First-principles data

## ordered Ga$_{0.875}$Al$_{0.125}$As (F$\bar{4}$3m), $\mathrm{W_{i}}$ defect, alloy with ordered site occupancies
r2SCAN results
remark: the spin is unsure; a lower state may be missing
unpaired electron count at charge +2: 2
unpaired electron count at charge +1: 1
unpaired electron count at charge 0: 0.0
W local moment for q = +2 (PAW sphere): 1.34 μ_B
W local moment for q = +1 (PAW sphere): 0.65 μ_B

## Si$_{0.5}$Ge$_{0.5}$(100)-(2×1), with one F on each dimer atom, etch step (*Ge)GeF3 + F2(g) → *GeF + GeF4(g) (F2 breaking the last Ge-Ge back bond; once the site has reacted with 2 F2), 1.22 nm² supercell
RPBE//r2SCAN+rVV10 results
remark: not checked against measurements; one random arrangement of the alloy
ΔE$_r$ from isolated reactants to desorbed products: -5.65 eV

## bare, unpassivated (001) surface of the monoclinic polymorph of HfO$_2$, surface Hf atom (bonded to 6 O, and to N of the adsorbate; 1.0 Å below the adsorbate-free surface's top heavy atom) beside intact adsorbed N2H4, surface coverage 0.95 nm⁻²
PBEsol ΔSCF on r2SCAN+rVV10 geometries results
remark: its lab check passed, but had no case like this; the surface is metastable, as it has a lower form; its calibration, in a metal, may not carry over; less sure for a transition metal in a compound
E$_B$(Hf 4f7/2) (adsorbate-free surface E$_{vac}$ = 0, calibrated to one experimental line): 21.86 eV

## amorphous Ga-Zn oxide (Ga:Zn = 1:2), Zn atom (bonded to 5 O; 3.99 Å from the defect) at an O vacancy (charge 0; the missing O was bonded to 1 Ga and 3 Zn; nearest metals Zn at 1.4 Å, Ga at 1.7 Å, Zn at 1.9 Å, Zn at 2.4 Å and Zn at 3.4 Å)
r2SCAN results
remark: not checked against measurements; a learned potential made the glass; with the core hole its sign may differ
initial-state Zn 1s core-level binding energy shift relative to the Zn average in the defect-free film: -0.32 eV
defect-induced initial-state shift in the Zn 1s binding energy of the same atom: 0.16 eV

## As$_2$Se$_3$ in non-crystalline form, reaction As-Se + H2 → As-H + H-Se of one molecule with one As-Se bond, at the bond with the lowest TS energy found
r2SCAN+rVV10 results
remark: barely checked against measurements; a learned potential made the glass; probably about 0.2 eV too low, to judge by coupled cluster on molecules
E$_a$ (from the molecule's lowest state next to the bond): 0.87 eV

## 2×1-reconstructed Si(100) slab with both atoms of every dimer singly F-terminated, C atom (in C9H17HfN2; bonded to 3 H and N; one of 4 alike) of reacted HfCp(NMe2)3 (split into C9H17FHfN2 (with F from the slab, with no bond to the surface) and C2H6N (on Si)), surface coverage 0.85 nm⁻²
r2SCAN on r2SCAN+rVV10 geometries results
remark: other products may be lower
Bader charge on C in the ground state: 0.37 e
atoms-in-molecules (AIM) charge on C with the core vacancy present and its charge counted: -0.74 e
core-hole-induced increase in the adsorbate's Bader electron count (overestimates CT): 0.11
max–min spread in initial-state C 1s chemical shifts among like atoms: 0.20 eV

## substitutional Sb at a top-layer Al site of the Al/Ru-terminated RuAl(110) surface
BEEF-vdW on rescaled rev-vdW-DF2 geometries results
remark: the same calculation in rev-vdW-DF2 missed its lab check on pure metals
E$_{subst}$ for Sb replacing Al, with μ(Sb) = E(SbH$_3$, gas) − (3/2)E(H$_2$, gas) and μ(Al) = E(solid Al) per atom: -1.59 eV
energy change on moving the impurity to this site from an equivalent site 4.2 Å below the surface: -1.35 eV

## adsorbate-free cubic-phase TaN(100) with structural distortion, Cl atom (bonded to Ti, and to Ta of the surface; one of 4 alike) of intact adsorbed TiCl4, surface coverage 0.65 nm⁻²
RPBE ΔSCF on r2SCAN+rVV10 geometries results
remark: not checked against measurements; the thin slab distorts; the surface is metastable, as it has a lower form; the slab is probably too thin, so it may be 0.4 eV off
Cl 2p3/2 BE shift (after adding the work function of the surface without adsorbates, reference: Cl attached to Ti in TiCl$_4$ vapor): -3.31 eV

## clean InAs(110), recoil ejection of As from the surface, individual trajectory of arsenic recoiling perpendicularly outward from the very top of the slab, initial kinetic energy 6.863 eV, 3 As–In bonds to the surface, 0 K, 1.57 nm² cell
r2SCAN molecular dynamics results
As rise (t = 13.93 fs): 0.57 Å
As rise (t = 25.8 fs): 1.02 Å
As rise (t = 42.39 fs): 1.55 Å
As rise (t = 62.58 fs): 2.07 Å
As rise (t = 86.14 fs): 2.57 Å
As rise (t = 112.88 fs): 3.05 Å

## cubic O$_3$Y$_2$, $\mathrm{Ge_{Y}}$-$\mathrm{Hf_{Y}}$ pair, charge -1, spin 1/2, on the Y site with 6 O at a mean 2.28 Å and the Y site with 6 O at a mean 2.28 Å, about C1 symmetry, nucleus: Hf with 6 O at 1.97 to 2.22 Å, part of the defect, 3.86 Å from the atom with the most spin
r2SCAN on HSE06 geometries results
remark: the isotropic part lacks core polarization
Hf-177 isotropic HFCC: -0.71 MHz
¹⁷⁷Hf dipolar HFC A$_{dip}$ (A∥ = A$_{iso}$ + 2A_dip): 0.07 MHz

## cleavage of iodine from surface-bound SiI$_2$OH, with SiIOH and I both staying adsorbed, on Mo$_5$Si$_3$(110) terminated by silicon
harmonic transition-state theory on RPBE//rev-vdW-DF2 results
log10(k$_1$/s⁻¹), forward step, T = 200 °C: 8.9
log10(k$_1$/s⁻¹), forward step, T = 300 °C: 9.5
log10(k$_1$/s⁻¹), forward step, T = 400 °C: 9.9
log10(k$_{rev}$/s⁻¹) at 300 °C, per site at unit coverages: 1.0

## c-[CCHCH$_2$CH$_2$CHCHCH$_2$CH]* + O* → c-[CCH$_2$CH$_2$CHCCHCH$_2$CH]* + OH* on Pt(111)
harmonic transition-state theory on r2SCAN+rVV10//rev-vdW-DF2 results
remark: the same calculation in rev-vdW-DF2 missed its lab check on barriers
log₁₀(k$_1$/s⁻¹), forward step, per site with θ = 1 for each adsorbed reactant, T = 200 °C: -0.6
log₁₀(k$_1$/s⁻¹), forward step, per site with θ = 1 for each adsorbed reactant, T = 300 °C: 1.7
log₁₀(k$_1$/s⁻¹), forward step, per site with θ = 1 for each adsorbed reactant, T = 400 °C: 3.4
log10(k$_{rev}$/s⁻¹) at 300 °C, per site at unit coverages: -0.2

## (100) facet of LiF, ligand transfer F* + ZrCl4 → Cl* + ZrFCl3, which hands Cl to a top Li atom (originally bonded to 5 F), 1.18 nm² supercell
r2SCAN+rVV10 results
remark: not checked against measurements
ΔE$_{ads}$ before reaction (negative if bound): -0.99 eV
ΔE$_r$ from isolated reactants to desorbed products: 0.10 eV

## GaSe(1L)/Al$_2$Se$_3$(1L) stack (polar Al$_2$Se$_3$, α-In$_2$Se$_3$ prototype), 1×1 GaSe overlayer on the sixfold side of a 1×1 polar layer strained to match it, polarization directed away from the overlayer
rev-vdW-DF2 results
remark: not checked against measurements
electric potential of the vacuum above relative to the vacuum below: -1.719 V

## W at the Σ13 (431)[-111] symmetric tilt grain boundary in fcc Cu, one solute atom per 0.98 nm²
r2SCAN results
remark: only its sign was checked against measurements
free-surface minus interface segregation energy per solute atom (Rice-Wang, negative = embrittling), with the solute at its as-cleaved surface site: 0.99 eV
Δ(2γ_int), solute left at its as-cleaved site: 0.16 J/m²

## Si on C's site near the interface of SiO2 on 4H-SiC(1-100), 2.1 Å into the 4H-SiC from interface 2, at a site bonded to 4 Si
TASK results
remark: one site in one model; includes a wider rearrangement of the stack; its depth differs with its charge; the same calculation in HSE06 missed its lab check
Fermi level above the 4H-SiC VBM at which charge states +2 and 0 have equal formation energy: 0.18 eV